Simulation summary

Formula, Theory, Remark, E_seg relative to the same defect in bulk TiN (negative = bound) [eV]
diffusion of the interstitial Cu along the Σ7 (321)[-111] symmetric tilt grain boundary in rock-salt TiN, PBEsol, not checked against measurements, -6.00